Relaxed structures from a DFT study of Si on In's site at the perfect screw dislocation in InP (F-43m)

They can include metastable forms and reference structures, such as a clean host or a free molecule. Learned potentials proposed many of the starting structures, and made any amorphous part.

The defect in the dipole's cell (In287P288Si, net moment 1 μB), relaxed in r2SCAN:
576
Lattice="22.1075 -20.4519 2.0873 21.4886 20.4519 -2.0897 0 0 16.707" pbc="T T T"
In 31.323 10.628 -1.015
P 14.398 9.726 -0.806
P 28.914 9.789 -0.765
In 14.392 7.171 -0.711
P 26.491 6.437 -0.603
P 21.649 9.805 -0.571
In 16.804 10.594 -0.642
In 24.056 10.678 -0.612
P 16.805 13.149 -0.609
In 26.464 14.101 -0.633
P 19.253 6.375 -0.547
In 21.657 7.25 -0.527
P 24.052 13.235 -0.538
In 19.207 14.025 -0.51
In 19.292 3.823 -0.387
P 19.187 16.578 -0.346
In 21.584 17.463 -0.321
In 42.368 0.416 0.03
P 21.495 20.008 -0.019
In 6.023 0.497 0.109
In 31.275 0.541 0.305
P 26.751 -3.795 0.397
In 14.699 -3.078 0.412
P 5.918 3.036 0.417
In 29.164 -2.92 0.488
In 37.41 3.752 0.463
P 12.348 -4.054 0.741
P 35.012 2.83 0.677
In 8.327 3.851 0.677
P 31.633 -7.201 0.845
In 12.285 -6.573 0.822
P 8.33 6.418 0.779
In 32.546 7.162 0.938
P 32.523 9.732 1.038
P 10.75 9.783 1.008
In 10.747 7.218 1.125
P 9.838 -7.266 1.191
In 34.029 -6.344 1.216
In 13.172 10.598 1.239
P 33.99 -3.753 1.297
P 30.107 6.245 1.278
In 27.694 10.688 1.328
P 13.235 2.889 1.376
Si 30.124 3.954 1.369
P 15.618 6.337 1.413
P 27.7 13.25 1.418
P 11.152 -0.617 1.522
In 18.026 7.203 1.524
In 25.272 7.287 1.486
P 18.02 9.76 1.462
P 25.278 9.841 1.465
In 20.426 10.633 1.519
In 15.582 14.001 1.466
P 4.947 -3.792 1.648
In 36.43 -3.033 1.639
In 7.343 -2.88 1.569
P 27.967 3.117 1.605
In 15.634 3.779 1.578
P 22.872 6.406 1.568
P 20.419 13.189 1.576
In 22.824 14.064 1.57
P 20.511 2.967 1.731
In 22.912 3.851 1.721
P 22.793 16.616 1.748
P 36.29 -0.489 2.035
In 13.461 0.381 2.001
In 20.596 0.421 2.05
In 27.77 0.479 1.976
P 18.203 -0.469 2.106
P 25.379 -0.368 2.058
In 38.709 0.385 2.11
In 2.384 0.454 2.088
P 7.239 -0.359 2.175
P 20.8 -17.487 2.414
In 23.203 -16.602 2.417
P 23.121 -3.816 2.383
In 18.281 -3.02 2.381
In 25.527 -2.922 2.435
P 15.882 -3.904 2.525
P 38.64 2.926 2.521
In 4.716 3.877 2.523
P 23.182 -14.046 2.567
In 18.334 -13.257 2.612
In 25.589 -13.174 2.643
In 20.741 -9.818 2.614
P 20.736 -7.258 2.556
In 23.144 -6.375 2.561
P 15.922 -14.133 2.723
P 18.33 -10.696 2.671
P 25.591 -10.613 2.668
P 28.005 -7.172 2.713
In 15.885 -6.462 2.666
P 30.457 -3.74 2.69
In 11.038 -3.024 2.699
In 27.999 -9.733 2.808
P 9.554 3.123 2.837
In 33.766 3.797 2.807
In 13.466 -9.89 2.892
P 13.478 -7.329 2.924
In 30.427 -6.316 2.892
P 33.789 6.355 2.982
In 9.486 0.587 3.09
In 31.252 0.621 3.173
P 31.235 3.245 3.227
In 31.33 10.654 3.162
P 35.283 -7.297 3.283
In 8.628 -6.339 3.321
P 11.985 6.347 3.265
In 11.99 3.776 3.388
In 28.901 7.239 3.39
P 14.385 9.76 3.372
P 28.917 9.802 3.375
P 8.665 -3.765 3.519
In 32.835 -2.977 3.476
In 14.395 7.198 3.468
In 16.799 10.605 3.536
In 26.462 14.091 3.536
P 19.244 6.356 3.63
P 26.485 6.441 3.57
P 21.646 9.794 3.606
In 24.052 10.668 3.567
P 16.793 13.163 3.568
P 24.051 13.224 3.637
P 37.683 -3.897 3.698
P 16.861 2.92 3.715
In 26.57 3.899 3.693
In 21.648 7.238 3.65
In 19.2 14.033 3.669
In 3.705 -2.954 3.783
In 40.08 -3.018 3.84
P 24.164 3.011 3.804
In 19.272 3.8 3.792
P 19.172 16.588 3.837
In 21.571 17.471 3.862
P 40.005 -0.469 4.133
P 21.811 -0.438 4.149
P 29.024 -0.335 4.083
In 16.898 0.382 4.131
In 24.185 0.464 4.13
P 14.459 -0.49 4.247
P 3.537 -0.419 4.167
In 35.254 0.382 4.247
In 42.393 0.418 4.176
In 5.908 0.454 4.25
P 21.467 20.016 4.175
P 24.423 -17.452 4.487
In 19.564 -16.65 4.526
P 19.501 -3.871 4.476
In 21.9 -2.985 4.451
In 19.522 -6.425 4.641
P 26.747 -3.772 4.573
In 14.635 -3.036 4.586
P 5.942 3.017 4.597
P 19.552 -14.091 4.685
P 26.802 -14.02 4.737
In 21.961 -13.211 4.661
P 21.957 -10.651 4.704
In 24.367 -9.775 4.742
P 17.117 -7.301 4.738
P 24.363 -7.214 4.669
In 29.15 -2.873 4.656
P 32.926 -0.575 4.708
In 37.39 3.776 4.651
In 14.721 -13.275 4.846
In 17.121 -9.855 4.772
In 26.773 -6.335 4.766
P 34.971 2.897 4.841
In 29.211 -13.166 4.922
P 14.713 -10.725 4.936
P 29.21 -10.611 4.912
P 12.195 -3.785 4.888
In 8.326 3.963 4.899
P 31.637 -7.241 5.023
In 12.23 -6.38 4.989
P 8.316 6.496 4.97
In 31.632 -9.8 5.143
In 32.552 7.227 5.115
P 10.752 9.791 5.189
P 32.55 9.788 5.212
In 10.755 7.23 5.3
P 9.832 -7.23 5.367
In 34.082 -6.54 5.381
P 34.137 -4.017 5.44
In 30.087 3.897 5.521
P 30.128 6.448 5.46
In 13.174 10.595 5.451
In 27.691 10.675 5.491
P 13.218 2.828 5.587
P 15.609 6.317 5.586
P 18.018 9.754 5.634
P 25.277 9.828 5.641
P 27.684 13.234 5.591
In 7.367 -2.926 5.718
P 22.871 6.404 5.744
In 18.019 7.194 5.7
In 25.272 7.274 5.676
In 20.426 10.631 5.695
P 20.424 13.189 5.747
In 15.581 13.994 5.658
In 22.831 14.067 5.743
P 4.956 -3.807 5.817
In 36.493 -3.068 5.807
P 27.707 3.034 5.806
In 15.619 3.751 5.765
P 20.519 2.968 5.898
In 22.925 3.851 5.884
P 22.808 16.623 5.916
In 9.462 0.551 6.043
In 27.782 0.488 6.129
P 18.198 -0.478 6.202
P 36.549 -0.53 6.21
P 25.389 -0.399 6.235
In 20.581 0.42 6.19
P 7.123 -0.419 6.301
In 38.885 0.396 6.283
In 2.372 0.452 6.302
In 13.357 0.345 6.433
In 18.271 -3.022 6.539
P 20.797 -17.489 6.585
In 23.198 -16.608 6.589
P 23.111 -3.828 6.569
In 25.513 -2.939 6.623
P 23.181 -14.051 6.74
P 20.732 -7.261 6.739
In 23.14 -6.385 6.743
P 15.875 -3.907 6.656
P 38.655 2.926 6.684
In 4.71 3.874 6.675
In 18.334 -13.251 6.792
In 25.589 -13.176 6.82
P 25.582 -10.619 6.842
In 20.739 -9.819 6.794
In 15.893 -6.461 6.825
P 30.41 -3.796 6.833
P 15.922 -14.117 6.915
P 18.329 -10.692 6.854
P 27.988 -7.202 6.882
In 13.484 -9.861 7.031
In 27.996 -9.761 6.978
P 13.479 -7.305 7.021
P 32.935 -0.594 6.976
P 9.545 2.987 6.967
In 30.406 -6.355 7.057
In 11.044 -3.132 7.131
In 33.73 3.779 7.052
P 33.769 6.348 7.153
In 31.324 10.649 7.344
In 32.84 -3.121 7.414
P 11.971 6.342 7.439
P 35.28 -7.304 7.529
In 8.608 -6.359 7.511
In 11.945 3.777 7.541
P 11.153 -0.615 7.612
P 31.317 3.015 7.565
In 14.393 7.171 7.646
In 28.889 7.307 7.556
P 14.396 9.727 7.552
P 28.899 9.853 7.568
P 8.616 -3.801 7.731
In 16.804 10.593 7.714
In 24.062 10.676 7.743
P 16.803 13.149 7.747
In 26.468 14.097 7.715
P 19.255 6.374 7.808
P 26.492 6.431 7.753
In 21.66 7.246 7.832
P 21.654 9.802 7.783
P 24.055 13.233 7.815
In 19.207 14.024 7.845
P 37.674 -3.905 7.911
P 16.897 2.935 7.896
In 26.507 3.877 7.908
In 40.067 -3.022 8.034
In 3.722 -2.941 7.951
P 24.108 3.001 8.004
In 19.297 3.822 7.964
P 19.187 16.577 8.01
In 21.583 17.461 8.034
In 35.13 0.333 8.187
P 3.624 -0.402 8.345
P 21.762 -0.437 8.321
P 28.892 -0.43 8.259
In 17.105 0.407 8.305
In 24.153 0.451 8.284
P 21.494 20.007 8.339
P 14.773 -0.531 8.398
P 39.99 -0.479 8.382
In 42.37 0.416 8.387
In 6.023 0.497 8.463
In 31.219 0.577 8.486
In 21.878 -2.984 8.625
P 24.413 -17.45 8.666
In 19.569 -16.639 8.701
P 19.476 -3.866 8.651
P 26.74 -3.806 8.749
In 21.965 -13.214 8.836
P 24.357 -7.229 8.847
In 19.508 -6.422 8.818
In 14.702 -3.072 8.765
P 5.918 3.036 8.771
In 37.392 3.742 8.823
P 19.557 -14.086 8.86
P 26.803 -14.02 8.915
P 21.957 -10.657 8.88
In 24.366 -9.786 8.921
P 17.099 -7.291 8.918
In 26.767 -6.36 8.944
In 29.155 -2.939 8.85
In 14.697 -13.259 9.03
In 17.108 -9.851 8.953
P 34.988 2.827 9.014
In 8.327 3.851 9.031
In 29.206 -13.147 9.131
P 14.69 -10.694 9.113
P 29.211 -10.594 9.101
P 12.351 -4.045 9.094
P 8.329 6.417 9.134
P 31.63 -7.224 9.199
In 12.289 -6.562 9.177
In 31.639 -9.788 9.325
In 32.557 7.231 9.289
P 10.749 9.781 9.366
P 32.555 9.792 9.393
P 9.841 -7.246 9.543
In 10.747 7.217 9.48
In 34.034 -6.388 9.562
P 34.012 -3.811 9.62
P 30.12 6.493 9.617
In 13.17 10.601 9.6
P 13.241 2.893 9.732
In 30.127 3.958 9.694
In 27.694 10.703 9.691
P 15.62 6.34 9.77
In 25.282 7.283 9.848
P 18.023 9.76 9.817
P 25.283 9.84 9.822
P 27.701 13.263 9.775
In 15.576 14.006 9.818
In 7.344 -2.88 9.921
P 11.155 -0.613 9.875
In 15.641 3.781 9.935
P 22.878 6.404 9.927
In 18.029 7.203 9.881
In 20.43 10.632 9.874
P 20.42 13.188 9.93
In 22.826 14.062 9.924
P 4.949 -3.795 9.999
In 36.433 -3.031 9.982
P 27.746 3.007 9.971
P 20.503 2.964 10.09
In 22.901 3.848 10.084
P 22.794 16.614 10.103
In 27.7 0.439 10.323
P 36.254 -0.492 10.357
P 25.325 -0.424 10.406
In 13.464 0.385 10.355
In 20.593 0.419 10.413
In 2.383 0.451 10.444
P 18.201 -0.467 10.463
P 7.24 -0.358 10.528
In 38.682 0.378 10.455
P 23.099 -3.841 10.737
In 18.284 -3.016 10.736
P 20.789 -17.488 10.766
In 23.195 -16.605 10.772
In 25.502 -2.96 10.791
P 23.177 -14.049 10.921
P 20.726 -7.27 10.91
In 23.133 -6.394 10.916
P 15.885 -3.894 10.879
P 38.625 2.918 10.88
In 4.715 3.876 10.877
In 18.325 -13.265 10.966
In 25.585 -13.18 10.997
P 18.326 -10.704 11.025
P 25.584 -10.62 11.022
In 20.735 -9.828 10.968
In 15.897 -6.448 11.02
P 30.453 -3.772 11.022
P 15.914 -14.142 11.075
P 27.998 -7.187 11.065
In 11.041 -3.018 11.053
In 13.49 -9.856 11.247
In 27.993 -9.743 11.161
In 30.42 -6.333 11.243
P 9.556 3.125 11.191
In 33.771 3.761 11.224
P 13.492 -7.302 11.279
P 33.784 6.335 11.319
In 9.487 0.589 11.443
In 31.304 0.574 11.387
In 31.334 10.67 11.517
P 11.985 6.35 11.62
P 35.277 -7.295 11.651
In 8.631 -6.33 11.677
In 11.992 3.778 11.742
In 28.907 7.289 11.745
P 14.382 9.766 11.732
In 32.844 -2.973 11.753
P 31.338 3.106 11.778
In 14.394 7.203 11.824
P 28.914 9.846 11.755
P 8.668 -3.757 11.874
P 26.501 6.433 11.927
In 16.797 10.61 11.889
In 24.057 10.669 11.922
P 16.789 13.167 11.921
In 26.466 14.086 11.9
In 26.53 3.875 12.042
P 19.248 6.356 11.987
In 21.653 7.235 12.008
P 21.651 9.793 11.962
P 24.053 13.224 11.992
In 19.196 14.035 12.021
P 37.673 -3.893 12.052
In 3.708 -2.96 12.137
P 16.868 2.921 12.075
In 40.07 -3.017 12.193
P 24.132 3 12.182
In 19.28 3.8 12.157
P 19.166 16.59 12.19
In 21.566 17.471 12.215
P 29.05 -0.354 12.377
P 39.988 -0.469 12.48
P 3.539 -0.424 12.521
P 21.813 -0.444 12.51
In 16.9 0.384 12.49
In 42.379 0.416 12.527
In 24.192 0.452 12.49
P 21.463 20.017 12.524
P 14.461 -0.487 12.603
In 35.182 0.336 12.601
In 5.909 0.454 12.604
P 24.421 -17.454 12.839
P 19.499 -3.875 12.832
In 21.897 -2.991 12.807
In 19.55 -16.656 12.882
P 26.752 -3.783 12.92
In 14.638 -3.032 12.942
P 32.879 -0.663 12.911
P 5.943 3.017 12.949
P 19.546 -14.096 13.039
In 21.956 -13.216 13.016
P 24.36 -7.22 13.023
In 19.521 -6.429 12.996
In 29.16 -2.873 12.985
In 37.386 3.758 13.03
P 26.802 -14.02 13.091
P 21.953 -10.656 13.059
In 17.122 -9.86 13.128
In 24.364 -9.78 13.097
P 17.117 -7.304 13.093
In 26.772 -6.341 13.119
In 14.711 -13.286 13.2
P 12.197 -3.777 13.244
In 29.21 -13.165 13.276
P 14.716 -10.731 13.288
P 29.21 -10.61 13.267
In 12.234 -6.371 13.345
P 34.98 2.867 13.25
In 8.327 3.966 13.252
P 8.316 6.499 13.324
P 31.637 -7.236 13.378
In 32.553 7.215 13.444
In 31.63 -9.793 13.499
P 10.751 9.798 13.544
P 32.551 9.776 13.56
P 9.836 -7.216 13.726
In 34.078 -6.506 13.748
In 10.754 7.236 13.655
P 34.109 -3.988 13.796
P 30.139 6.41 13.801
In 13.17 10.611 13.809
P 13.217 2.827 13.942
P 15.609 6.316 13.939
In 27.695 10.67 13.876
In 30.128 3.851 13.963
In 25.278 7.276 14.014
P 18.018 9.756 13.985
P 25.277 9.83 14
In 20.425 10.633 14.045
P 27.686 13.23 13.963
In 15.578 14 14.014
In 7.368 -2.926 14.074
P 27.73 3.02 14.146
In 15.618 3.751 14.12
P 22.878 6.402 14.104
In 18.018 7.196 14.053
P 20.423 13.191 14.098
In 22.829 14.069 14.096
P 4.958 -3.811 14.175
In 36.47 -3.062 14.161
P 20.531 2.968 14.27
In 22.94 3.849 14.267
P 22.806 16.624 14.268
In 9.463 0.551 14.396
In 27.847 0.475 14.453
P 18.204 -0.478 14.559
P 36.516 -0.528 14.576
P 25.435 -0.398 14.585
In 20.589 0.419 14.55
In 38.855 0.381 14.634
P 7.124 -0.419 14.656
In 2.369 0.452 14.653
In 13.355 0.344 14.788
P 20.796 -17.49 14.936
In 23.198 -16.608 14.941
P 23.119 -3.827 14.923
In 18.273 -3.023 14.894
P 15.876 -3.909 15.011
In 25.524 -2.94 14.968
P 38.673 2.918 15.046
In 4.712 3.877 15.027
P 23.182 -14.051 15.094
In 18.329 -13.256 15.147
In 20.738 -9.82 15.149
P 20.733 -7.261 15.095
In 23.142 -6.384 15.096
In 25.59 -13.173 15.174
P 18.328 -10.696 15.211
P 25.586 -10.616 15.197
P 27.997 -7.192 15.236
In 15.893 -6.464 15.178
P 30.423 -3.765 15.181
P 15.919 -14.129 15.267
In 27.999 -9.752 15.332
P 9.544 2.987 15.32
In 13.484 -9.866 15.378
P 13.479 -7.309 15.374
In 30.413 -6.326 15.405
P 32.946 -0.477 15.423
In 11.043 -3.132 15.486
In 33.72 3.787 15.463
P 33.76 6.345 15.498
In 32.841 -3.006 15.769
P 11.97 6.343 15.791
P 35.272 -7.286 15.895
In 8.607 -6.361 15.87
In 11.942 3.777 15.894
In 28.907 7.23 15.901
P 11.151 -0.617 15.967
P 8.615 -3.802 16.089
P 16.895 2.932 16.25
P 31.203 3.08 16.227
In 26.586 3.892 16.247
P 37.664 -3.9 16.267
In 3.721 -2.94 16.305
In 40.059 -3.022 16.39
P 24.179 3.011 16.379
P 28.939 -0.407 16.632
In 35.1 0.305 16.607
In 24.192 0.457 16.63
P 39.986 -0.478 16.731
P 3.623 -0.401 16.697
P 21.792 -0.428 16.676
In 17.102 0.404 16.657
P 14.771 -0.537 16.752
P 24.416 -17.45 17.017
P 19.484 -3.862 17.005
In 21.888 -2.977 16.978
In 19.579 -16.64 17.057
P 19.561 -14.085 17.214
In 21.967 -13.211 17.189
P 21.961 -10.653 17.235
P 24.363 -7.222 17.202
In 19.51 -6.42 17.173
P 26.806 -14.017 17.268
In 17.105 -9.854 17.308
In 24.369 -9.779 17.275
P 17.099 -7.293 17.272
In 26.773 -6.35 17.296
In 14.703 -13.266 17.38
In 29.208 -13.14 17.485
P 14.684 -10.703 17.466
P 29.215 -10.585 17.455
In 31.641 -9.77 17.679
